Simulation summary

With r²SCAN+rVV10, we obtain for a free-standing (101) film of 8 cation layers cut from polar orthorhombic (Pca21) Hf0.5Zr0.5O2 (polar axis c, Hf and Zr in alternate planes, with 2 H2O taken up on each face and 1 × (H⁺ taken off on the positive face and H⁺ added on the negative face) per 37 Å² cell) (remark: not checked against measurements) an average cation–OH bond length for 3-fold coordinated OH on the positive polar surface of 2.32 Å and a ⟨q_Bader⟩ for OH coordinated by 3 cations on the positive polar face of -0.71 e.
Calculations on a free-standing (-101) film of 8 cation layers cut from monoclinic (P21/c) HfO2 (with 3 HF taken up on each face per 35 Å² cell) with r²SCAN+rVV10 (remark: not checked against measurements) yield an average bond length of surface OH bridging 3 metal atoms of 2.24 Å, a mean net Bader charge of OH bridging 3 cations at the surface of -0.66 e, an average bond length of surface H2O bonded to 1 metal atom of 2.22 Å and an avg. H2O Bader charge (at the surface, bound to 1 cation) of 0.05 e.